At the r²SCAN+rVV10 level, Cs₂SrP₂O₇ [C2/c, monoclinic] shows a crystallographic density D_x of 4.29 g/cm^3, a formation energy ΔE_cp relative to the most competing phases of -24 meV per atom and a cohesion energy of 5.32 eV atom⁻¹.
According to r2SCAN, ZnAl₂GeN₄ [Pmn2₁, orthorhombic] has a crystallographic density D_x of 4.73 g/cm^3, a formation energy ΔE_cp relative to the most competing phases of -3 meV per atom and a cohesion energy of 4.94 eV atom⁻¹.
According to r2SCAN, Cu2MgSiTeSe3 [Cm] has a crystallographic density D_x of 4.85 g/cm^3, a formation energy ΔE_cp relative to the most competing phases of 49 meV per atom and a cohesion energy of 3.56 eV atom⁻¹.
According to r2SCAN, Rb2DyP5O15 [Cc] has a crystallographic density D_x of 3.77 g/cm^3 and a formation energy ΔE_cp relative to the most competing phases of 3 meV per atom.
At the r2SCAN level, Zr₂TiO₆ [P4₂/mnm, tetragonal] shows a crystallographic density D_x of 5.01 g/cm^3, a formation energy ΔE_cp relative to the most competing phases of 66 meV per atom and a cohesion energy of 7.22 eV atom⁻¹.
According to r2SCAN, Hf₄BN₃ [R3̄m, rhombohedral] has a crystallographic density D_x of 13.05 g/cm^3, a formation energy ΔE_cp relative to the most competing phases of 74 meV per atom, a cohesion energy of 7.34 eV atom⁻¹ and a density of states at the Fermi level of 0.22 per eV per atom.
At the r²SCAN+rVV10 level, In₃Se₂ [R3̄m, rhombohedral] shows a crystallographic density D_x of 6.33 g/cm^3, a formation energy ΔE_cp relative to the most competing phases of 40 meV per atom, a cohesion energy of 3.15 eV atom⁻¹ and a density of states at the Fermi level of 0.24 per eV per atom.
At the PBEsol level, Sc6CdTe2 [Pnma] shows a crystallographic density D_x of 5.08 g/cm^3, a formation energy ΔE_cp relative to the most competing phases of 27 meV per atom and a density of states at the Fermi level of 1.09 per eV per atom.
According to r2SCAN, BaHg₂Tl [Fm3̄m, cubic] (non-spin-polarized) has a crystallographic density D_x of 10.18 g/cm^3, a cohesion energy of 1.72 eV atom⁻¹ and a density of states at the Fermi level of 0.559 per eV per atom.
According to r2SCAN, NbTcBe4 [F-43m] has a crystallographic density D_x of 5.96 g/cm^3, a formation energy ΔE_cp relative to the most competing phases of -99 meV per atom, a cohesion energy of 5.09 eV atom⁻¹ and a density of states at the Fermi level of 0.08 per eV per atom.
According to r²SCAN+rVV10, Sr₂CuGeSi₂ [Pmm2, orthorhombic] has a crystallographic density D_x of 4.48 g/cm^3, a formation energy ΔE_cp relative to the most competing phases of 48 meV per atom, a cohesion energy of 4.15 eV atom⁻¹ and a density of states at the Fermi level of 0.31 per eV per atom.
According to r2SCAN, Y₃ScS₆ [R3, rhombohedral] has a crystallographic density D_x of 3.45 g/cm^3, a formation energy ΔE_cp relative to the most competing phases of 37 meV per atom and a cohesion energy of 5.73 eV atom⁻¹.
At the r²SCAN+rVV10 level, Mg2PN3 [Cmc21] shows a crystallographic density D_x of 3.14 g/cm^3, a formation energy ΔE_cp relative to the most competing phases of -247 meV per atom and a cohesion energy of 4.77 eV atom⁻¹.
At the optB86b-vdW level, PdSbSe [P2₁3, cubic] shows a crystallographic density D_x of 7.85 g/cm^3, a formation energy ΔE_cp relative to the most competing phases of -69 meV per atom and a density of states at the Fermi level of 0.43 per eV per atom. When it is measured, the density is 8.09 g/cm³ (milotaite, calculated from X-ray cell).
At the r2SCAN level, Zn₂Al₂O₅ [R3m, rhombohedral] shows a crystallographic density D_x of 4.81 g/cm^3, a formation energy ΔE_cp relative to the most competing phases of 138 meV per atom and a cohesion energy of 5.18 eV atom⁻¹.
According to r²SCAN+rVV10, Er4O4S3 [Amm2] has a crystallographic density D_x of 7.79 g/cm^3 and a formation energy ΔE_cp relative to the most competing phases of 27 meV per atom.
At the r2SCAN level, In₃VO₇ [Cmcm, orthorhombic] shows a crystallographic density D_x of 6.40 g/cm^3, a formation energy ΔE_cp relative to the most competing phases of 66 meV per atom and a cohesion energy of 4.91 eV atom⁻¹.
At the r²SCAN+rVV10 level, stannite Cu2CdSiTe4 [I-42m] shows a crystallographic density D_x of 5.85 g/cm^3, a formation energy ΔE_cp relative to the most competing phases of 8 meV per atom and a cohesion energy of 3.24 eV atom⁻¹. When it is measured, the density is 5.86 g/cm³ (stannite, 300 K, X-ray).
At the r2SCAN level, TmZnGe [P6₃/mmc, hexagonal] shows a crystallographic density D_x of 8.80 g/cm^3, a formation energy ΔE_cp relative to the most competing phases of -56 meV per atom and a density of states at the Fermi level of 0.14 per eV per atom.
At the r2SCAN level, NaInSn₂ [P2₁2₁2₁, orthorhombic] shows a crystallographic density D_x of 5.19 g/cm^3, a formation energy ΔE_cp relative to the most competing phases of 2 meV per atom and a cohesion energy of 2.71 eV atom⁻¹.
At the vdW-DF-cx level, SiTeS [P2₁/c, monoclinic] shows a crystallographic density D_x of 3.68 g/cm^3 and a formation energy ΔE_cp relative to the most competing phases of 38 meV per atom.
At the r²SCAN+rVV10 level, Ca₄Se₃ [Pm3̄m, cubic] shows a crystallographic density D_x of 3.26 g/cm^3, a formation energy ΔE_cp relative to the most competing phases of 82 meV per atom and a cohesion energy of 4.34 eV atom⁻¹.
According to r2SCAN, SrZn2O3 [Immm] has a crystallographic density D_x of 5.99 g/cm^3, a formation energy ΔE_cp relative to the most competing phases of 33 meV per atom and a cohesion energy of 4.27 eV atom⁻¹.
According to r2SCAN, α-Bi₂Ti₄O₁₁ has a crystallographic density D_x of 6.24 g/cm^3, a formation energy ΔE_cp relative to the most competing phases of -5 meV per atom and a cohesion energy of 5.96 eV atom⁻¹. Experiment gives it a density of 6.1 g/cm³ (single crystal, pycnometric).